First-principles data

1. product complex of the gas-phase reaction HfCpCl3 + Si(CH3)(OSiH3)3 → Hf(CH3)Cl3 + Si(OSiH3)3(cyclo[CHCHCHCHCH]), singlet; second reactant: a molecular model of a methyl; surface modeled: a low-k organosilicate: ωB97X-D3(BJ) entropy minus the summed entropies of the isolated reactants, all at 1 bar and 298 K -211.7 J/(mol K), Hf–O bond length for the shorter additional bond between the two reactants 2.34 Å, Hf–O Mayer bond order (shorter extra bond linking the reactants) 0.28, Hf–O bond length for the longer additional bond between the two reactants 2.41 Å, Mayer bond order of the longer additional Hf-O bond between the two reactants 0.25, Σq_Hirshfeld (atoms of reactant 1) -0.03 e
2. P-doped amorphous SiO2 (PSG) with eight Si atoms for every P atom (simulation cell Si32P4O74), reaction P=O + H2O → P(OH)-OH of one molecule with one P=O bond, at an individual P=O group chosen for a low-lying transition state, bond distance 1.45 Å, target P bearing 4 O, the group's O linked to 1 P: r2SCAN+rVV10 (remark: this method missed its lab check on reaction energies; the glass is a bond-switching model) ΔG of reaction at 25 °C, 1 bar per gas 0.41 eV, ΔG of reaction at 400 °C, 1 bar per gas 1.02 eV, ΔG of reaction at 900 °C, 1 bar per gas 1.79 eV
3. m-HfO2, complex formed by a Sn atom occupying a Hf lattice site and a missing O atom (Sn_Hf–v_O), charge +1, spin 1/2, on the O site with 3 Hf at a mean 2.08 Å, about C1 symmetry, nucleus: O with 4 Hf at 2.10 to 2.34 Å, 4.15 Å from the atom with the most spin: HSE06 (remark: this charge is never the stable one) a_iso(¹⁷O) -7.91 MHz, anisotropic part b of the ¹⁷O hyperfine interaction (A∥ = a_iso + 2b) -2.20 MHz, CQ(¹⁷O) -1.12 MHz, asymmetry of the EFG tensor 0.38, local spin population from Voronoi analysis 0.029 electrons, PAW-sphere s spin population of the atom 0.001 electrons
4. one Cd atom on free-standing graphene with a 21.8° tilt boundary of pentagons and heptagons: rev-vdW-DF2 on r2SCAN+rVV10 geometries (remark: not checked against measurements) Eb for penetration through the sheet, from the landing site 9.60 eV
5. clean (0001) facet of Ru, reaction [C5H14NSi]* + SiH2(NEt2)2 → NEt2* + [C5H14NSi]SiH2(NEt2)* (SiH2(NEt2)2 = bis(diethylamino)silane) at a full inhibitor layer of (dimethylamino)trimethylsilane (bound by SiMe3(NMe2) → SiC5H14N* + ½ H2; 1.9 per nm²), 10 Pa gas pressure, 1.57 nm² cell: transition-state theory on optB88-vdW//r2SCAN+rVV10 (remark: not checked against measurements; from a constrained structure, not a true saddle; with estimated vibrations) log10 k_fwd (k_fwd in s⁻¹, adsorbed reactant) at 250 °C -20.1
6. CH3CH(CH3)OH adsorbed on the (131) surface of C54-phase TiSi2 with mixed Si/Ti termination (lattice parameters a < b < c): rev-vdW-DF2 (remark: this method missed its lab check on binding energies) free energy of adsorption with harmonic vibrational contributions at 200 °C and 10 Pa -0.24 eV, free energy of adsorption with harmonic vibrational contributions at 300 °C and 10 Pa 0.00 eV, free energy of adsorption with harmonic vibrational contributions at 400 °C and 10 Pa 0.24 eV
7. H-terminated Si(111) with one H per top-layer Si atom, etch step (*Si)3SiH + Cl2(g) → (*Si)2SiHCl + *SiCl (Cl2 breaking the Si-Si back bond), surface area of 1.15 nm² per cell: rev-vdW-DF2//r2SCAN+rVV10 (remark: not checked against measurements; a ligand bridges two atoms, which the equation doesn't show; other bonds change too) reaction energy relative to the separated reactants -0.58 eV
8. gaseous IrF5, name: iridium pentafluoride: r2SCAN-D4//ωB97X-D3(BJ) electronic energy of the quintet relative to the triplet 0.04 eV
9. clean TiN(100), (benzene)(1,3-cyclohexadiene)ruthenium adsorbed on a full inhibitor layer of acetylacetone (enol) (bound by Hacac → C5H7O2* + ½ H2; 3.4 per nm²), less one molecule per cell,, A = 1.78 nm² per cell: r2SCAN+rVV10 (remark: not checked against measurements; its electronic state is in doubt) molecular ΔE_ads (negative for binding) -0.62 eV
10. MgO (Fm-3m), Se on O's site, neutral, 1e20 defects/cm³: r2SCAN + T-matrix and Boltzmann transport (remark: this method missed its lab check) mean rate of pure mass-difference scattering of phonons by defects at 2 THz 0.72 ns⁻¹, mean rate of pure mass-difference scattering of phonons by defects at 3 THz 5.2 ns⁻¹, mean rate of pure mass-difference scattering of phonons by defects at 4 THz 31 ns⁻¹, mean rate of pure mass-difference scattering of phonons by defects at 6 THz 180 ns⁻¹, mean rate of pure mass-difference scattering of phonons by defects at 8 THz 31 ns⁻¹, mean rate of pure mass-difference scattering of phonons by defects at 12 THz 18 ns⁻¹
11. amorphous Al2O3 with 7.2 OH/nm², reaction C6H6N* + H2O → aniline + OH* at a full inhibitor layer of aniline (bound by aniline + OH* → C6H6N* + H2O; 4.5 per nm²), A = 1.11 nm² per cell: r2SCAN+rVV10 (remark: one patch of a glass that a learned potential made; the slab has a lower form) O-Al distance of the bond formed in the reaction, in the product geometry 1.72 Å
12. breakup of surface-bound CHCC into adsorbed CHC and a C adatom on the Si-terminated (011) face of PtSi (unit cell edges b < a < c): r2SCAN+rVV10//rev-vdW-DF2 (remark: the same calculation in rev-vdW-DF2 missed its lab check; the surface itself rearranges) activation barrier relative to the adsorbed reactant 2.61 eV
13. fluorinated anatase TiO2(101) at 10.3 F/nm², reaction Ti(acac)3* + F* + Hacac(g) → Ti(acac)4* + HF(g) at a top Ti atom (originally bonded to 4 O and 2 F), surface area of 1.16 nm² per cell: HSE06-D3(BJ)//r2SCAN+rVV10 (remark: not checked against measurements; a state may be metastable; crowded by its periodic images) reaction energy for uptake of the ligand 0.66 eV
14. AlN(0001) with 75% of the top-layer Al atoms terminated by NH2 and 25% by NH3, etch step *Al + *NH2 + HCl(g) → *Al-Cl + NH3(g) (HCl turning NH2 into NH3), simulation cell of 1.00 nm²: r2SCAN+rVV10 (remark: one edge is a state of the slab's back; other bonds change too; the polar slab has an unscreened field) top of the slab's occupied states relative to vacuum at the end of the step, with any evolved gas removed -4.77 eV, slab LUMO energy vs. vacuum after reaction, with any gas-phase product removed -2.98 eV
15. Ge_Cu substitutional defect at the Σ5(210)[001] STGB in fcc Cu, 1 Ge/(0.14 nm² GB), tension ⊥ GB, T = 0 K, fixed lateral cell, 30-site bicrystal, min. width 3.6 Å, GB–GB distance 12 Å, ε vs. clean bicrystal length, tension > 0: PBEsol (remark: not fully relaxed) tensile stress at 18% strain 11.1 GPa
16. a-InGaZnO (In:Ga:Zn = 1:4:1), O atom (bonded to 3 Ga; 2.13 Å from the defect) at an O vacancy (charge 0; the missing O was bonded to 3 Ga; nearest metals Ga at 1.4 Å, Ga at 1.6 Å, Ga at 2.1 Å, Ga at 2.8 Å and Ga at 3.4 Å): HSE06 on r2SCAN geometries (remark: such values missed their lab check; a learned potential made the glass) C_Q(¹⁷O) 6.15 MHz